First-principles data

According to HSE, an orthorhombic MnNiGe(001) slab [Pnma] (7.0 Å film) (remark: doubtful: it includes the strain energy of another functional's geometry) has a surface energy per unit area of 1.52 J/m^2.
According to GGA-PBEsol, the (100) surface of TiPd5Cu2 [I4/mmm] (3.9 Å film) has a surface energy per unit area of 1.90 J/m^2.
According to SOGGA, an orthorhombic CuSbS(010) slab [Pnma] (4.0 Å film) (remark: doubtful: it includes the strain energy of another functional's geometry) has a surface energy per unit area of 0.43 J/m^2.
At the HSE level, a monoclinic FeRhS4(010) slab [P21/c] (11.0 Å film) (remark: doubtful: it includes the strain energy of another functional's geometry) shows a surface energy per unit area of 0.18 J/m^2.
At the r²SCAN level, a tetragonal TiMnAl2(110) slab [P4/mmm] (5.9 Å film) shows a surface energy per unit area of 1.71 J/m^2.
At the GGA-PBEsol level, an orthorhombic Y2Cu2Ga(110) slab [Cmmm] (7.7 Å film) shows a surface energy per unit area of 1.47 J/m^2.
According to HSE, a trigonal Au5CuSn6(10-10) slab [P-31m] (19.3 Å film) (remark: doubtful: it includes the strain energy of another functional's geometry) has a surface energy per unit area of 0.69 J/m^2.
According to BLYP, the (101) surface of MoCo3Al2 [P4/mmm] (10.5 Å film) (remark: doubtful: it includes the strain energy of another functional's geometry) has a surface energy per unit area of 2.20 J/m^2.